Simulation summary

formula; symmetry; system; functional; remark; result
monoclinic Ga₂O₃; -; interstitial nitrogen (Nᵢ), net spin 2 μB at charge +1 and 1 μB at charge 0, in a metastable form at charge +1; DD-r2SCAN + one-dimensional multiphonon theory with HSE06 coupling; "other routes probably dominate; depends on where the coupling is taken; such values missed their lab check badly, and real capture can be far faster"; direct multiphonon capture cross-section at 300 K (electron capture at charge +1) 8.1e-17 cm²
InGaZnO₄; P2/m; phosphorus on the oxygen site (P_O), with its cations ordered, on the O site with 3 In + 1 Zn neighbours at a mean 2.12 Å, net spin 0 μB at charge +7 and 1 μB at charge +6, in a metastable form at charge +6; DD-r2SCAN + one-dimensional multiphonon theory with HSE06 coupling; "it has rearranged away from the named sites; one charge is never the lowest (negative U); an unsure charge correction; from an extrapolated curve; near or past the s-wave limit, so it only shows fast capture; such values missed their lab check badly, and real capture can be far faster"; direct multiphonon capture cross-section at 300 K (electron capture at charge +7) 7.6e-13 cm²
β-Si3N4; P63/m; interstitial Ag, net spin 0 μB at charge -1 and 1 μB at charge -2; DD-r2SCAN + one-dimensional multiphonon theory with HSE06 coupling; "one charge is never the lowest (negative U); from an extrapolated curve; such values missed their lab check badly, and real capture can be far faster"; direct multiphonon capture cross-section at 300 K (electron capture at charge -1) 1e-23 cm²
baddeleyite-type HfO₂; -; manganese on the hafnium site (Mn_Hf), net spin 5 μB at charge +2 and 4 μB at charge +1; DD-r2SCAN + one-dimensional multiphonon theory with HSE06 coupling; "the spin is unsure; the host also self-traps holes; from an extrapolated curve; such values missed their lab check badly, and real capture can be far faster"; direct multiphonon capture cross-section at 300 K (hole capture at charge +1) 3.5e-17 cm²
zinc-blende Si₀.₅Ge₀.₅; F4̄3m; missing germanium atom (v_Ge), an ordered alloy, net spin 1 μB at charge -1 and 2 μB at charge -2; HSE06 + one-dimensional multiphonon theory; "the same atoms are lower as another defect; the spin is unsure; from an extrapolated curve; other routes probably dominate; such values missed their lab check badly, and real capture can be far faster"; "direct multiphonon capture cross-section at 300 K (hole capture at charge -2) 1.2e-21 cm²; direct multiphonon capture cross-section at 450 K (hole capture at charge -2) 4.2e-19 cm²; direct multiphonon capture coefficient at 300 K (hole capture at charge -2) 2.1e-14 cm³/s; activation energy of the capture cross-section near 300 K (hole capture at charge -2) 0.43 eV"
wurtzite GaN; P63mc; Sb on N's site, net spin 1 μB at charge +3 and 2 μB at charge +2; HISS + one-dimensional multiphonon theory with HSE06 coupling; "the spin is unsure; a lower electronic state was found; one vibration describes it poorly; other routes probably dominate; such values missed their lab check badly, and real capture can be far faster"; direct multiphonon capture cross-section at 300 K (electron capture at charge +3) 2.6e-19 cm²
4H-SiC; P63mc; interstitial Ag, net spin 1 μB at charge 0 and 0 μB at charge -1, in a metastable form at charge -1; DD-r2SCAN + one-dimensional multiphonon theory with HSE06 coupling; "one charge is never the lowest (negative U); such values missed their lab check badly, and real capture can be far faster"; direct multiphonon capture cross-section at 300 K (electron capture at charge 0) 3.9e-15 cm²
alpha-quartz SiO₂; P3₂21; complex formed by hafnium on the silicon site and a missing oxygen atom (Hf_Si–v_O), net spin 0 μB at charge +2 and 1 μB at charge +1, in a metastable form at charge +2; r2SCAN + one-dimensional multiphonon theory with HSE06 coupling; "a lower electronic state was found; one charge is never the lowest (negative U); one vibration describes it poorly; other routes probably dominate; such values missed their lab check badly, and real capture can be far faster"; direct multiphonon capture cross-section at 300 K (electron capture at charge +2) 4e-23 cm²
Si; -; complex formed by a substitutional tin atom and interstitial hydrogen (Sn_Si–Hᵢ), net spin 0 μB at charge +1 and 1 μB at charge 0, in a metastable form at charge +1; HISS + one-dimensional multiphonon theory with HSE06 coupling; "one charge is never the lowest (negative U); such values missed their lab check badly, and real capture can be far faster"; direct multiphonon capture cross-section at 300 K (hole capture at charge 0) 4.8e-14 cm²
A-La₂O₃; -; manganese on the lanthanum site (Mn_La), net spin 3 μB at charge +1 and 4 μB at charge 0, in a metastable form at charge 0; r2SCAN + one-dimensional multiphonon theory with HSE06 coupling; "one charge is never the lowest (negative U); from an extrapolated curve; other routes probably dominate; such values missed their lab check badly, and real capture can be far faster"; direct multiphonon capture cross-section at 300 K (electron capture at charge +1) 9.5e-19 cm²
sinoite (Si₂N₂O); -; interstitial hydrogen (Hᵢ), net spin 1 μB at charge 0 and 0 μB at charge -1; DD-r2SCAN + one-dimensional multiphonon theory with HSE06 coupling; "one charge is never the lowest (negative U); one vibration describes it poorly; other routes probably dominate; near or past the s-wave limit, so it only shows fast capture; such values missed their lab check badly, and real capture can be far faster"; direct multiphonon capture cross-section at 300 K (hole capture at charge -1) 4.4e-18 cm²
monoclinic ZrO2; P21/c; Al on Zr's site, net spin 1 μB at charge 0 and 0 μB at charge -1; HISS + one-dimensional multiphonon theory with HSE06 coupling; "the same atoms are lower as another defect; the carrier changes its orbital on the way; the host also self-traps holes; from an extrapolated curve; near or past the s-wave limit, so it only shows fast capture; such values missed their lab check badly, and real capture can be far faster"; direct multiphonon capture cross-section at 300 K (hole capture at charge -1) 7.5e-13 cm²